Within CCSD(T)//ωB97X-D3(BJ), the gas-phase dissociative ionization e⁻ + TeH(NEtMe) → TeH + NEtMe⁺ (rearranged) + 2 e⁻ (remark: not checked against measurements) is found to have a thermochemical threshold E_th(0 K) of 6.91 eV.
single K atom on freestanding 1H-WSe2 monolayer with two adjacent Se vacancies in the top Se layer was studied in rev-vdW-DF2 on r2SCAN+rVV10 geometries (remark: not checked against measurements), where its crossing barrier from the upper face to the lower face, with the landed adatom as initial state equals 7.83 eV and its E_b(bottom→top) through the sheet, referenced to the landing site equals 7.35 eV.
A Si atom (bonded to 2 C and 2 N) of intact adsorbed SiMe2(NMe2)2 on bare α-Al2O3 (0001) substrate (adsorbate coverage of 0.73 per nm²) was studied in r2SCAN ΔSCF on r2SCAN+rVV10 geometries (remark: not checked against measurements; at best metastable, as a reacted form is lower), where its Si 2p3/2 BE shift vs. Si bonded to 2 N and 2 C in Me2Si(NMe2)2(g) equals 1.52 eV, its initial-state part of the Si 2p3/2 shift (relative to Si bonded to 2 N and 2 C in gaseous SiMe2(NMe2)2) equals 2.46 eV and its final-state (screening) part of the Si 2p3/2 shift (relative to Si bonded to 2 N and 2 C in gaseous SiMe2(NMe2)2) equals -0.94 eV.
PF_ad → F_ad + P_ad on MoSi2(10-11) (hexagonal, Si termination) was studied in r2SCAN+rVV10//rev-vdW-DF2 (remark: not checked against measurements), where its energy change of the surface reaction, each species adsorbed on its own equals -1.50 eV.
diffusion of the Si vacancy along the coincidence interface of tetragonal MoSi2(110) with β-Si3N4(0001) (3:1 surface unit cells, twist angle 29.9°, in-plane strain in Si3N4 of 3.1% and 2.8%) was studied in RPBE (remark: the same calculation in r2SCAN missed its lab check; an idealized interface), where its segregation energy referenced to the identical defect in bulk MoSi2 (negative values favor segregation) equals -0.53 eV.
a Ga dangling bond (backed by three N) near the interface of SiO2 on GaN(1-100) (0.6 Å into the GaN from interface 1) was studied in HSE06 (remark: one site in one model), where its net spin moment, q = 0 equals 1 μ_B, its length of the shortest bond formed by the Ga atom, with N, charge state 0 equals 1.988 Å, its net atomic charge on the Ga atom from IAO population analysis, charge state 0 equals 0.60 e and its largest local magnetic moment by Hirshfeld analysis, on Ga, charge state 0 equals 0.53 μ_B.
A Cl atom (bonded to Si, and to Mo of the surface; one of 3 alike) of intact adsorbed SiHCl3 on clean Mo(110) (adsorbate coverage of 0.89 per nm²) was studied in r2SCAN ΔSCF on r2SCAN+rVV10 geometries (remark: not checked against measurements; at best metastable, as a reacted form is lower), where its Cl 2p3/2 binding energy shift relative to Cl bonded to Si in gas-phase SiHCl3 (work function of the adsorbate-free surface added) equals -1.00 eV, its Cl 2p3/2 initial-state shift vs. Si-bound Cl in SiHCl3(g), adsorbate-free surface work function added equals 1.74 eV and its core-hole screening part of the Cl 2p3/2 CLS relative to Cl bonded to Si in an isolated SiHCl3 molecule, with the pre-adsorption surface work function added to the binding energy equals -2.74 eV.
gaseous CoOBr2 (name: dibromooxocobalt) was studied in ωB97M-V//ωB97X-D3(BJ), where its weight of Br-centered 4p orbitals in the relaxed anion's excess-electron orbital equals 68 %, its weight of Co-centered 3d orbitals in the relaxed anion's excess-electron orbital equals 21 %, its weight of O-centered 2p orbitals in the relaxed anion's excess-electron orbital equals 11 % and its excess-electron orbital RMS radius (optimised anion) equals 2.2 Å.